Calculated properties

Formula  Symmetry  Case  Method  Remark  Surface energy γ [J/m^2]
tetragonal IrCaSi3  I4mm  (101) facet  r2SCAN  -  1.2
monoclinic Ge3SiO8  C2/m  (001) facet  r2SCAN  -  1.2
cubic CsRuC3N3  Fm-3m  (210) facet  r²SCAN+rVV10  may be polar  0.9
tetragonal BeGeN2  I-42d  (111) facet  r2SCAN  may be polar  2.9